First-principles data

We ran r²SCAN+rVV10 on formicaite (calcium methanoate) and found that its modulus of rigidity is 12.9 GPa, its Young's modulus of elasticity is 34.6 GPa, its Poisson ratio is 0.34, its volumetric mass density is 2.10 g cm⁻³, its K is 32.5 GPa and its universal anisotropy index (5G_V/GR + KV/KR − 6) is 6.6. When RbAuSe2O8 (C2/m) is calculated with r2SCAN, the modulus of rigidity is 15.2 GPa, the Young's modulus of elasticity is 38.1 GPa, the Poisson ratio is 0.25, the volumetric mass density is 4.97 g cm⁻³, the K is 20.2 GPa and the universal anisotropy index (5G_V/GR + KV/KR − 6) is 2.6. When AlTiHf (P6_3/mmc) is calculated with r2SCAN, the modulus of rigidity is 77.6 GPa, the Young's modulus of elasticity is 191 GPa, the Poisson ratio is 0.23, the volumetric mass density is 7.75 g cm⁻³, the K is 119 GPa and the universal anisotropy index (5G_V/GR + KV/KR − 6) is 0.08. We ran r2SCAN on BaSr2Ca10 (Fmmm) and found that its modulus of rigidity is 7.1 GPa, its Young's modulus of elasticity is 18.4 GPa, its Poisson ratio is 0.29, its volumetric mass density is 1.84 g cm⁻³, its K is 14.3 GPa and its universal anisotropy index (5G_V/GR + KV/KR − 6) is 0.24. We ran r2SCAN on PtFe4Nb (F-43m) and found that its modulus of rigidity is 99.4 GPa, its Young's modulus of elasticity is 256 GPa, its Poisson ratio is 0.29, its volumetric mass density is 10.8 g cm⁻³, its K is 201 GPa and its universal anisotropy index (5G_V/GR + KV/KR − 6) is 0.32. We ran r²SCAN+rVV10 on C15H13N3O2 (P-1) and found that its modulus of rigidity is 6.0 GPa, its Young's modulus of elasticity is 15.5 GPa, its Poisson ratio is 0.29, its volumetric mass density is 1.46 g cm⁻³, its K is 11.3 GPa and its universal anisotropy index (5G_V/GR + KV/KR − 6) is 2.3. When Pd3Te2 (R32) is calculated with r2SCAN, the modulus of rigidity is 33.0 GPa, the Young's modulus of elasticity is 87.7 GPa, the Poisson ratio is 0.33, the volumetric mass density is 8.86 g cm⁻³, the K is 85.9 GPa and the universal anisotropy index (5G_V/GR + KV/KR − 6) is 0.51. When Pd3Te2 (Rh3Te2 type, Cmcm) is measured, the density is 9.87 g/cm³ (X-ray density, X-ray diffraction). We ran r2SCAN on Sn3InNi (C2/m) and found that its modulus of rigidity is 32.5 GPa, its Young's modulus of elasticity is 84.0 GPa, its Poisson ratio is 0.29, its volumetric mass density is 7.70 g cm⁻³, its K is 68.1 GPa and its universal anisotropy index (5G_V/GR + KV/KR − 6) is 0.32. We ran r2SCAN on anhydrous sodium thiosulfate (P2_1/c) and found that its modulus of rigidity is 15.6 GPa, its Young's modulus of elasticity is 39.9 GPa, its Poisson ratio is 0.28, its volumetric mass density is 2.41 g cm⁻³, its K is 29.6 GPa and its universal anisotropy index (5G_V/GR + KV/KR − 6) is 0.25. Measurements on Na2S2O3 (P21/c) find a density of 2.3 g/cm³. When Pt2Rh2Mo (C2/m) is calculated with r2SCAN, the modulus of rigidity is 133 GPa, the Young's modulus of elasticity is 346 GPa, the Poisson ratio is 0.30, the volumetric mass density is 15.7 g cm⁻³, the K is 285 GPa and the universal anisotropy index (5G_V/GR + KV/KR − 6) is 0.40. We ran r2SCAN on Ca2RhIr3Sb4 (P-4m2) and found that its modulus of rigidity is 26.6 GPa, its Young's modulus of elasticity is 74.3 GPa, its Poisson ratio is 0.40, its volumetric mass density is 9.68 g cm⁻³, its K is 119 GPa and its universal anisotropy index (5G_V/GR + KV/KR − 6) is 0.42. When AuZnF6 (P2_1/c) is calculated with r2SCAN, the modulus of rigidity is 20.3 GPa, the Young's modulus of elasticity is 50.3 GPa, the Poisson ratio is 0.24, the volumetric mass density is 5.82 g cm⁻³, the K is 30.8 GPa and the universal anisotropy index (5G_V/GR + KV/KR − 6) is 4.3. We ran r²SCAN+rVV10 on C5H9CdClN2S3 (P-1) and found that its modulus of rigidity is 6.0 GPa, its Young's modulus of elasticity is 15.8 GPa, its Poisson ratio is 0.31, its volumetric mass density is 2.06 g cm⁻³, its K is 13.0 GPa and its universal anisotropy index (5G_V/GR + KV/KR − 6) is 1.1. We ran r2SCAN on PrLiGe2 (Pnma) and found that its modulus of rigidity is 45.1 GPa, its Young's modulus of elasticity is 108 GPa, its Poisson ratio is 0.20, its volumetric mass density is 5.79 g cm⁻³, its K is 57.4 GPa and its universal anisotropy index (5G_V/GR + KV/KR − 6) is 0.65. We ran r²SCAN+rVV10 on SnIn2Se4 (C2/m) and found that its modulus of rigidity is 21.1 GPa, its Young's modulus of elasticity is 55.1 GPa, its Poisson ratio is 0.30, its volumetric mass density is 5.85 g cm⁻³, its K is 46.3 GPa and its universal anisotropy index (5G_V/GR + KV/KR − 6) is 0.95. When SnInRh3S2 (R-3m) is calculated with r2SCAN, the modulus of rigidity is 59.9 GPa, the Young's modulus of elasticity is 154 GPa, the Poisson ratio is 0.28, the volumetric mass density is 8.09 g cm⁻³, the K is 118 GPa and the universal anisotropy index (5G_V/GR + KV/KR − 6) is 0.09. When SnGaSc (Cmcm) is calculated with r2SCAN, the modulus of rigidity is 45.2 GPa, the Young's modulus of elasticity is 112 GPa, the Poisson ratio is 0.24, the volumetric mass density is 6.18 g cm⁻³, the K is 72.1 GPa and the universal anisotropy index (5G_V/GR + KV/KR − 6) is 0.61. When AlCu2Mg (Fm-3m) is calculated with r2SCAN, the modulus of rigidity is 56.0 GPa, the Young's modulus of elasticity is 143 GPa, the Poisson ratio is 0.28, the volumetric mass density is 5.37 g cm⁻³, the K is 107 GPa and the universal anisotropy index (5G_V/GR + KV/KR − 6) is 2.0. We ran r2SCAN on Ru2Mg3Y4 (P2/m) and found that its modulus of rigidity is 24.9 GPa, its Young's modulus of elasticity is 64.2 GPa, its Poisson ratio is 0.29, its volumetric mass density is 4.64 g cm⁻³, its K is 50.0 GPa and its universal anisotropy index (5G_V/GR + KV/KR − 6) is 0.48. We ran r2SCAN on IrIn6O12 (R-3) and found that its modulus of rigidity is 63.5 GPa, its Young's modulus of elasticity is 169 GPa, its Poisson ratio is 0.33, its volumetric mass density is 7.66 g cm⁻³, its K is 170 GPa and its universal anisotropy index (5G_V/GR + KV/KR − 6) is 0.54. We ran r²SCAN+rVV10 on C9H9BrN2O4 (P-1) and found that its modulus of rigidity is 3.5 GPa, its Young's modulus of elasticity is 9.8 GPa, its Poisson ratio is 0.38, its volumetric mass density is 1.87 g cm⁻³, its K is 10.2 GPa and its universal anisotropy index (5G_V/GR + KV/KR − 6) is 8.8. When Cu6La4CaS10 (P-1) is calculated with r2SCAN, the modulus of rigidity is 39.1 GPa, the Young's modulus of elasticity is 100 GPa, the Poisson ratio is 0.28, the volumetric mass density is 5.16 g cm⁻³, the K is 75.5 GPa and the universal anisotropy index (5G_V/GR + KV/KR − 6) is 0.27. When Y2Co2SnGeC (Cm) is calculated with r2SCAN, the modulus of rigidity is 56.5 GPa, the Young's modulus of elasticity is 144 GPa, the Poisson ratio is 0.27, the volumetric mass density is 6.83 g cm⁻³, the K is 105 GPa and the universal anisotropy index (5G_V/GR + KV/KR − 6) is 0.65. When PtCa4O6 (R-3c) is calculated with r2SCAN, the modulus of rigidity is 56.0 GPa, the Young's modulus of elasticity is 145 GPa, the Poisson ratio is 0.30, the volumetric mass density is 5.34 g cm⁻³, the K is 118 GPa and the universal anisotropy index (5G_V/GR + KV/KR − 6) is 0.89.